Calculated properties

formula	symmetry	functional	remark	vL (polycrystal) [km s⁻¹]	transverse sound velocity vt of the polycrystalline aggregate [km s⁻¹]	Debye temperature from elastic constants [K]	experimental value
cubic LiHfCoGe	F-43m	MACE-MPA-0 (machine-learned potential)	-	5.305	2.980	415.7	-
cubic Sr2Au6Sn	Fm-3m	PET-MAD-S 1.6 (machine-learned potential)	-	2.672	0.953	111.9	-
TaRuFeIn	F-43m	r²SCAN	-	5.565	3.091	415.2	-
tetragonal CrPt2Cu	P4/mmm	PBEsol	-	4.967	2.747	384.3	-
tetragonal Co4Pt5Zn	P4/mmm	PBEsol	-	4.914	2.628	370.2	-
orthorhombic WIr2Co	Amm2	PBEsol	-	5.545	3.082	430.1	-
TiCoCuAl	F-43m	PET-OMat-S (machine-learned potential)	-	5.969	2.883	410.7	-
orthorhombic Cr2Pd2AgAu3	Fmmm	HSE06	-	3.806	1.857	244.4	-
cubic PuIn3	Pm-3m	MACE-MPA-0 (machine-learned potential)	not the ground state	3.187	1.906	213.7	-
cubic MnS	Fm-3m	PET-OMat-S (machine-learned potential)	not the ground state	5.275	3.318	437.3	Debye temperature = 299 K (diffraction, divalent-ion scattering factors, X-ray Debye-Waller factors)
MnFe2PtNi4	P4/mmm	PBEsol	-	5.503	2.962	436.8	-
cubic Sr3ZnO4	Pm-3m	rigid-ion Morse (force field)	-	5.244	2.975	393.7	-
cubic Cr3Sn	Pm-3n	r²SCAN	-	6.349	3.319	465.3	-
cubic MgZr3N	Pm-3m	MACE-MPA-0 (machine-learned potential)	-	6.103	3.382	423.9	-
cubic Ru7Al	Fm-3m	r²SCAN	-	6.678	3.657	508.1	-
In4SiS3	P2/c	PBEsol	-	4.357	2.355	281.6	-